First-principles data

At the r²SCAN level, the (110) facet of lithium manganese niobium oxide (Li3MnNb4O12) (P1) shows a γ_surf of 1.01 J m-2.
According to r²SCAN, the (111) facet of cementite (iron carbide) has a γ_surf of 2.25 J m-2.
According to r2SCAN+rVV10, the C12H7O3F(10-1) surface (P-1) has a γ_surf of 0.18 J m-2.
According to r²SCAN, the (122) surface of TaCoNi2 (Amm2) has a γ_surf of 2.76 J m-2.
At the r2SCAN+rVV10 level, the (110) surface of Cs2TeSe4 (C2/m) shows a γ_surf of 0.24 J m-2.
At the r²SCAN level, the (021) facet of Sc-Ni-Ga compound Sc2Ni3Ga5 (Cmc2_1) (no spin) shows a γ_surf of 1.51 J m-2.
At the r²SCAN level, the tetragonal spinel lithium manganese oxide(110) surface (remark: perhaps lowered by a distortion) shows a γ_surf of 0.67 J m-2.
According to r²SCAN, the (101) surface of MoNi4As2 (P42/mnm) (no spin) (remark: perhaps lowered by a distortion) has a γ_surf of 1.23 J m-2.
According to r²SCAN, the ordered Ge0.125Si0.875(001) surface (P1) (remark: may be polar) has a γ_surf of 1.59 J m-2.
According to r²SCAN, the (31-4) surface of gamma-Ti3O5 (C2/c) has a γ_surf of 1.22 J m-2.
At the r²SCAN level, the (010) facet of zirconium selenide (Zr3Se4) (Cmmm) (remark: perhaps lowered by a distortion) shows a γ_surf of 0.47 J m-2.
At the r²SCAN level, the (010) facet of strontium neodymium ruthenium oxide (Sr2NdRuO6) (Pc) shows a γ_surf of 0.98 J m-2.
According to r2SCAN+rVV10, the AgCuZnGeTe4(114) surface (I-4) (remark: may be polar) has a γ_surf of 0.54 J m-2.
According to r²SCAN, the (311) facet of Sc-Ru compound Sc11Ru4 (Fm-3m) has a γ_surf of 1.56 J m-2.
At the r2SCAN+rVV10 level, the (101) surface of C7H4OClF (P21/c) shows a γ_surf of 0.16 J m-2.
At the r²SCAN level, the (112) surface of Mo3Si4 (I4/mmm) shows a γ_surf of 2.42 J m-2.